Simulation summary

compound	space group	method	remark	theoretical band gap [eV]
CuInI3Br	P1	DFT-HSE06	-	2.45
BiNiO(AsO$_{4}$)	P$\bar{1}$, No. 2	DFT-HSE06	-	4.40
LiAgSnBr$_{4}$	Imma, No. 74	DFT-HSE06	-	3.38
Mg2RuZn6	C2/m	DFT-r2SCAN	-	0.00
Rb2VSe2S	C2/m	DFT-HSE06	-	2.00
Fe$_{3}$Co$_{2}$	R$\bar{3}$m, No. 166	DFT-HSE06	-	0.00
ErCdNpO$_{6}$	P4$_{2}$nm, No. 102	DFT-r2SCAN	4f levels left out	1.27
Ba$_{4}$YbRu$_{3}$O$_{12}$	Cm, No. 8	DFT-HSE06	-	1.48
TlRhBr$_{6}$	C2/m, No. 12	DFT-HSE06	-	2.05
Li4MnPdO6	C2	DFT-HSE06	-	3.41
C$_{4}$H$_{2}$Cl$_{2}$O$_{3}$	P$\bar{1}$, No. 2	DFT-HSE06	-	4.65
Sr$_{2}$OsN$_{4}$	P2$_{1}$/m, No. 11	DFT-HSE06	-	2.74
RbPuVF6	Imma	r²SCAN+U	-	1.15
CoScTe	F$\bar{4}$3m, No. 216	DFT-HSE06	-	1.29
LaPd$_{3}$Ge$_{2}$	P6$_{3}$/mmc, No. 194	DFT-r2SCAN	-	0.00
SrPt$_{2}$B$_{2}$C	I4/mmm, No. 139	DFT-r2SCAN	-	0.00
Mg16VAl12	R3m	DFT-r2SCAN	-	0.00
CsCuSc$_{2}$S$_{4}$	Cmcm, No. 63	DFT-HSE06	-	1.84
Th3GeSe2	Immm	DFT-HSE06	-	0.00
CuAuO$_{2}$	R$\bar{3}$m, No. 166	DFT-r2SCAN	-	0.00
Sr3Np2PuN6	C2/m	DFT-HSE06	-	0.72
Rb2KHg2F7	I4/mmm	DFT-HSE06	-	3.02
CaMnCl6	C2	DFT-HSE06	-	1.94
Ba$_{3}$MgGe$_{2}$O$_{8}$	P$\bar{3}$, No. 147	DFT-HSE06	-	5.74